| Crystal | Case | Functional | H–H separation in the transition state of the bond undergoing scission [angstrom] | Modulus of the imaginary harmonic frequency of the transition structure on a rigid slab [cm-1] | Transition-state net Bader charge of the adsorbate [e] | ZPE difference between transition state and initial state [eV] |
|---|---|---|---|---|---|---|
| reaction H2* → 2 H* on Ni-terminated δ-Ni2Si(100) (axes b < a < c) precovered with 5.7 SiCl per nm² | cell cross-section 1.05 nm^2 | rev-vdW-DF2 | 1.27 | 867 | -0.12 | -0.10 |